Simulation summary

Bi₂ClS₄Sc in C2/m, #12, (010) surface, 5.9 Å thin film by HISS → theoretical energy gap 2.03 eV
RbNbAsO5Cl in P4/nmm, (100) surface, 6.7 Å film by HSE03 → theoretical energy gap 4.89 eV
Se₆SnVZr in Cm, #8, isolated sheet, layer count 1 by HSE06+D3(BJ) → theoretical energy gap 0.00 eV
O₆Ru₂Zn in P4₂/mnm, #136, (100) surface, 9.1 Å thin film by HSE12s (remark: doubtful: the run may have ended in a false, metastable or unconverged electronic or spin state) → theoretical energy gap 0.00 eV
La₃NiPd₂Sn₃ in P6̄2m, #189, (101̄0) surface, 6.6 Å thin film by hybrid DFT (HSE06) → theoretical energy gap 0.00 eV
HfPt3Pd4 in Immm, (010) surface, 8.0 Å film by TM → theoretical energy gap 0.00 eV
Ag₂O₆TeZn₂ in C2/m, #12, (010) surface, 13.8 Å thin film by DFT (r2SCAN) → theoretical energy gap 1.22 eV
NiPd₃Sb₈ in R3̄, #148, (0001) surface, 11.1 Å thin film by hybrid DFT (HSE06) → theoretical energy gap 0.00 eV
Ga₅SnTi₄ in P4/m, #83, (110) surface, 17.9 Å thin film by hybrid DFT (HSE06) → theoretical energy gap 0.00 eV
Zr2AlC in R-3m, (11-20) surface, 4.9 Å film by hybrid DFT (HSE06) → theoretical energy gap 0.00 eV
ordered MgIn₀.₈Al₀.₂ in P4/mmm, #123 by DFT (r2SCAN) → theoretical energy gap 0.00 eV
NaCl-type BiPu, (110) surface, 6.7 Å thin film by PBEsol+SOC (remark: not the ground state) → theoretical energy gap 0.00 eV
La3AlGa4SnO14 in P3 by DFT-PBEsol → theoretical energy gap 3.58 eV
HfMg₂O₄ in C2/m, #12, (100) surface, 21.1 Å thin film by DFT (LDA) → theoretical energy gap 3.83 eV
Cu₆Pt in I4/mmm, #139, (101) surface, 8.0 Å thin film by hybrid DFT (HSE06) → theoretical energy gap 0.00 eV
Ca₂CoO₆W in Fm3̄m, #225 by DFT (r2SCAN) → theoretical energy gap 0.00 eV